DFT results

crystal & symmetry & case & functional & remark & result \\
\hline
wurtzite GaN & P63mc & interstitial Ar & r²SCAN with HSE06 band edges & the carriers may be the host's own; a lower state may be missing & zero phonon line (electron capture at charge +1) 1.75 eV; relaxation energy (electron capture at charge +1) 0.92 eV; mean phonon energy (electron capture at charge +1) 63 meV; lower bound on the Huang Rhys factor (electron capture at charge +1) 14.6; classical barrier to nonradiative capture (electron capture at charge +1) 0.18 eV; emission width at 300 K (electron capture at charge +1) 0.62 eV \\
a-InGaZnO4 at a low density of 4.75 g/cm³ & - & In atom (bonded to 5 O at 2.06 to 2.24 Å), sample 4, generated by quenching, no defect introduced & r2SCAN & such values missed their lab check, which had only other elements; a learned potential made the glass & quadrupole coupling C_Q of ¹¹⁵In -140 MHz; field-gradient asymmetry η 0.82 \\
bare Ru(0001) & - & Ti atom (bonded to 4 Br, and to 4 Ru of the surface) of intact adsorbed TiBr4, coverage 0.99 per nm² & RPBE ΔSCF on r²SCAN+rVV10 geometries & its lab check passed, but had no case like this; partly dissociated, with a bond stretched by over 18%; its calibration, in a metal, may not carry over; less sure for a transition metal in a compound & core-level Ti 2p3/2 binding energy (from the Fermi level, calibrated to one measured line) 454.39 eV \\
an isolated pair of neutral Rh and W atoms & - & lowest electronic state found, head-on collision, by centre-of-mass energy & scalar-relativistic MP2 & not checked against measurements; less sure, as one determinant describes the pair poorly & distance of closest approach (at 300 eV) 0.944 Å \\
electron-induced heterolytic cleavage CHFBrI → CHFBr⁺ + I⁻ in the gas phase & - & - & CCSD(T)//ωB97X-D3(BJ) & not checked against measurements & thermochemical threshold energy at 0 K 7.42 eV \\
Ti2N & P42/mnm & interstitial Li & RPBE on r²SCAN geometries & not checked against measurements & solution energy (against bulk Li) 3.48 eV \\
hydroxylated monoclinic ZrO2(-111), with 4.5 bridging OH per nm² & - & Zr atom (in C9H24N3Zr; bonded to 3 N, and to 2 O of the surface) of the adsorbed product of the step O-H* + Zr(NEtMe)4 → O-Zr(NEtMe)3* + HNEtMe, coverage 0.75 per nm² & HSE06 ΔSCF on r²SCAN+rVV10 geometries & its lab check passed, but had no case like this; the product may have lower forms; less sure for a transition metal in a compound & core-level Zr 3d5/2 binding-energy shift (relative to the substrate's own line) -0.85 eV \\
CoO(EtCp) adsorbed on Co(0001) & - & - & optB88-vdW//rev-vdW-DF2 & the same calculation in rev-vdW-DF2 missed its lab check & formation energy (against Co(s), CH4(g), H2O(g) and H2(g)) 5.53 eV \\
gas-phase oxidative addition Rh(MeCp) + HI → RhH(MeCp)I & - & - & PW6B95-D3(BJ)//ωB97X-D3(BJ) & the same calculation in ωB97M-V missed its lab check on transition metals' reaction enthalpies & reaction enthalpy at 298 K -232.3 kJ/mol \\
amorphous In-Ga-Zn-O (In:Ga:Zn = 4:1:1) & - & In atom (bonded to 5 O; 2.48 Å from the defect) at interstitial H (charge -1; as H on metal; nearest metals In at 1.8 Å, In at 2.5 Å, In at 2.9 Å, Zn at 3.3 Å and Zn at 3.5 Å) & HSE06 on r²SCAN geometries & such values missed their lab check, which had only other elements; a learned potential made the glass; usually not the lowest form at this charge; includes a lasting rearrangement of the glass & quadrupole coupling C_Q of ¹¹⁵In 357 MHz \\
shorted thin-film capacitor of wurtzite-structured Al0.67Sc0.33N(0001) with Ti-terminated TiC(111) as top and bottom electrodes & - & 8-cation-plane alloy slab with ordered zigzag chains of the minor cation, TiC in the NaCl structure epitaxially strained to the slab, atomically abrupt contacts, no domain walls & spin-polarized r²SCAN+rVV10 on geometries relaxed without spin & the same calculation in HSE06 missed its lab check; the electrode is strained by up to 7.1%; a band edge is near the Fermi level in r2SCAN+rVV10, so carriers may spill into the film & electron barrier (interface that the polarization points away from) 0.60 eV; electron barrier (interface that the polarization points toward) 0.20 eV; hole barrier (interface that the polarization points away from) 2.62 eV; hole barrier (interface that the polarization points toward) 3.01 eV \\
gas-phase reaction Rh(OAc)3 + NH3 → Rh(NH2)(OAc)2 + AcOH & - & - & ωB97M(2)//PBE0-D3(BJ) & not checked against measurements & reaction enthalpy at 298 K 105.2 kJ/mol \\
Cl interstitial in amorphous In-Ga-Zn-O (In:Ga:Zn = 3:1:1) & - & at a site where it is a chloride anion at net charge -1, Cl bound to In neighbors at 2.66 and 2.77 Å, electron chemical potential at the CBM, μ_Cl = ½μ(Cl2) & HSE06 & a learned potential made the glass; not checked against measurements; one site in one model; includes a lasting rearrangement of the glass & formation energy (charge -1) -0.90 eV \\
dissociation of adsorbed SiCl3CH3 into adsorbed CH3 and SiCl3 on the Si-terminated (112) surface of tetragonal MoSi2 & - & - & rev-vdW-DF2 & a lower path, on which other bonds change too, may exist & C-Si distance in the transition state (breaking bond) 2.31 Å; magnitude of the transition state's imaginary frequency (rigid slab) 485 cm-1; net Bader charge on the adsorbate in the transition state -0.37 e; zero-point correction to the forward barrier -0.05 eV \\
formation of SiH2F(OH) and GeH(SiH3)3 from HF and Ge(SiH3)3(SiH2OH) in aqueous solution & - & 1 M undissociated species in pure water, implicit solvent only & PBE0-D3(BJ)/SMD//B3LYP-D4 & checked against only a few measurements; the continuum hydrates HF too weakly & Gibbs energy of reaction at 25 °C -103.9 kJ/mol \\
SiH4 adsorbed on a bare InP(110) slab & - & intact molecule, surface coverage 0.68 nm^-2 & r²SCAN+rVV10 & this method missed its lab check & adsorption energy (negative if bound) -0.36 eV \\
isolated system of one neutral osmium atom and one neutral bismuth atom & - & vs. Ecm, classical scattering on the repulsive part of V(r), lowest state found & scalar-relativistic MP2 & not checked against measurements; less sure, as one determinant describes the pair poorly & momentum-transfer cross section (at 100 eV) 6.10 Å²; momentum-transfer cross section (at 300 eV) 4.06 Å² \\
an O vacancy with added 2 H near the interface of nitrided SiO2 on the polar faces of 4H-SiC & - & 0.9 Å into the amorphous SiO2 from interface 1, the Si face, (0001), of 4H-SiC against nitrided SiO2 & r2SCAN & one site in one model; not checked against measurements & passivation reaction energy (negative if exothermic) exchanging atoms with H2 molecules (Fermi level at mid-gap of 4H-SiC) -1.26 eV \\
cubic ordered In0.75Al0.25As & P-43m, cubic & iron substitutional on indium, ordered alloy, chemical potentials referenced to the elemental phases & HSE06 & a hybrid suits this metal reservoir poorly; not checked against measurements & formation energy with Fermi level in mid gap 0.95 eV; most stable charge with Fermi level in mid gap -1 e; formation energy with Fermi level at valence band top (charge 0) 1.05 eV; formation energy with Fermi level at valence band top (charge -1) 1.47 eV \\
the aqueous cleavage of the Si-Ge bond of SiH2(GeH3)-GeH3 (a cluster model of SiGe) by OH⁻ with N(CH3)4⁺ & - & 3 further explicit waters, etchant at 1 mol/L, its parts already together, associative path & ωB97M-V/C-PCM//B3LYP-D4 & this method missed its lab check; the change with temperature is unreliable; a structure keeps a stray imaginary mode; the vibrations don't confirm a saddle; ωB97M-V's barriers for Ge and SiGe are far above those from measured etch rates & log10 of the Eyring rate per bond in s⁻¹ (80 °C, 1 mol/L of preassociated etchant) 5.6 \\
NiSi2(111) slab with one Sn atom substituted at the Ni site 3.8 Å below its Si-terminated surface & - & - & RPBE on rescaled rev-vdW-DF2 geometries & the same calculation in rev-vdW-DF2 missed its lab check on pure metals; metastable, as a structure with a displaced host atom lies over 1 eV lower & substitution energy (Sn taken from solid α-Sn, Ni returned to ferromagnetic solid Ni) 4.83 eV \\
O vacancy near the amorphous SiO2/amorphous InGaZnO4 interface (model 2) & - & 6.6 Å into the amorphous InGaZnO4 from interface 1, total charge 0, reaction: the O vacancy + H2 → 2 H on its cations & HSE06 & one path at one site in one model; not checked against measurements & energy of the initial state relative to the neutral site alone and H2 in the gas 0.57 eV; energy of the transition state relative to the neutral site alone and H2 in the gas 1.82 eV; energy of the final state relative to the neutral site alone and H2 in the gas -0.12 eV \\
SiHF3_ad → SiF3_ad + H_ad on RhSi(011) (MnP-type, Si-terminated, axes b < a < c) & - & - & harmonic transition-state theory on RPBE//rev-vdW-DF2 & the saddle is mainly another motion than the bond's breaking; the reactant is unbound in this method, so this means little & log10 of the forward rate constant in s⁻¹ (200 °C) 9.7; log10 of the forward rate constant in s⁻¹ (300 °C) 10.0; log10 of the forward rate constant in s⁻¹ (400 °C) 10.2 \\
gas-phase reaction Zn(nBu)Cl → ZnHCl + C4H8 & - & C4H8: 1-butene & transition-state theory on ωB97M(2)//PBE0-D3(BJ) & not checked against measurements & log10 of the high-pressure rate constant in s⁻¹ (200 °C) -9.9; log10 of the high-pressure rate constant in s⁻¹ (300 °C) -5.9; log10 of the high-pressure rate constant in s⁻¹ (400 °C) -3.1 \\
a free-standing (101) film of 8 cation layers cut from polar orthorhombic (Pca21) HfO2 & - & polar axis c, with 1 × (F⁻ added on the positive face and O replaced by F on the negative face) per 36 Å² cell & r²SCAN+rVV10 & not checked against measurements & change from the bulk in the spacing between cation layers 7 and 8 (counted from the polarization's positive face) -9.5 % \\
B2 AgY & - & - & r²SCAN + Boltzmann transport with electron-phonon scattering & this method missed its lab check & phonon-limited resistivity at 295 K 17.5 μΩ cm; electron mean free path at 295 K, as ρλ over the phonon-limited resistivity 7.17 nm \\
amorphous In-Ga-Zn-O (In:Ga:Zn = 1:3:2) & - & Ga atom (neighbours O at 1.81, 1.82 and 1.84 Å; H at 1.72 Å; nearest metal Zn at 2.94 Å; 1.72 Å from the defect) at an O vacancy holding one H (charge +1; as H on metal; the missing O was bonded to 1 In and 2 Ga; nearest metals Ga at 1.9 Å, Ga at 1.9 Å, In at 2.7 Å, Zn at 3.4 Å and In at 3.5 Å) & r2SCAN & not checked against measurements; a learned potential made the glass; without the cell's charged background, about 0.2 eV higher per unit of positive charge; with the core hole its sign may differ & initial-state Ga 1s binding-energy shift (relative to its element's mean in the defect-free film) 0.71 eV; initial-state Ga 1s binding-energy shift (relative to the same atom without the defect) 0.69 eV \\
zircon-type hafnium orthosilicate & - & phosphorus substitutional on hafnium & HSE06 & a charge may not be stable; the host's gap may be too narrow; this method missed its lab check & transition level above valence band (-1/-2) 6.27 eV; transition level below conduction band (-1/-2) 0.95 eV; transition level above valence band (-2/-3) 6.40 eV; transition level below conduction band (-2/-3) 0.81 eV \\
hydrolytic cleavage of the indium–nitrogen bond of the InN model compound In(OH)2(H2O)-NH2 by H2O in an aqueous medium & - & +3 explicit H2O, pure H2O, hydrolysis & r²SCAN-D4/SMD//B3LYP-D4 & this method missed its lab check; the metal has fewer neighbors than in many solids, so may react far more easily than its film; the metal may hold too few waters; ωB97M-V's barriers on metals are below measured ones & Gibbs energy barrier at 25 °C (largest rise from the reactants or any minimum reached first) 41.0 kJ/mol; log10 of the Eyring rate per bond in s⁻¹ (25 °C, in pure water) 5.6 \\
amorphous In-Ga-Zn-O (In:Ga:Zn = 2:3:1) & - & O atom (neighbours Ga at 1.87 Å (which has 4 O), Ga at 1.96 Å (4 O), In at 2.18 Å (5 O); 2.03 Å from the defect) at an O vacancy holding one H (charge +1; as H on metal; the missing O was bonded to 1 In, 2 Ga and 1 Zn; nearest metals Ga at 2.0 Å, Ga at 2.2 Å, Zn at 2.2 Å, In at 2.6 Å and Ga at 2.9 Å) & r²SCAN ΔSCF & not checked against measurements; a learned potential made the glass; includes a lasting rearrangement of the glass; without the cell's charged background, about 0.2 eV higher per unit of positive charge & core-level O 1s binding-energy shift (relative to its element's mean in the defect-free film) 0.66 eV \\
fcc Cu(111) / Rh2Si-terminated MnP-type RhSi(101) junction & - & written bottom/top, 20:4 surface unit cells matched, mismatch strain up to 1.8%, each crystal twisted by 10° from the previous one (close-packed rows) & r²SCAN + Landauer transport & this method missed its lab check on sharp joins of pure metals; an idealized interface; sensitive to the cell, as the crystal has few channels & specific resistance 5.34 fΩ m²; mean electron reflection probability (incident from the lower Cu) 89.4 %; mean electron reflection probability (incident from the upper RhSi) 37.1 %; Landauer conductance per area 0.1185 ×10¹⁵ S/m² \\
(2×1)-reconstructed Si(100) surface with each dimer atom capped by one F & - & surface F atom (bonded to Si of the adsorbate; 0.5 Å above the adsorbate-free surface's top heavy atom) beside reacted SiHMe3 (split into C3H9FSi (with F from the slab, with no bond to the surface) and H (on Si)), coverage 0.85 × 10¹⁴ cm⁻² & PBEsol ΔSCF on r²SCAN+rVV10 geometries & its lab check passed, but had no case like this; other products may be lower & core-level F 1s binding energy (from the vacuum level of the adsorbate-free surface, calibrated to one measured line) 691.52 eV \\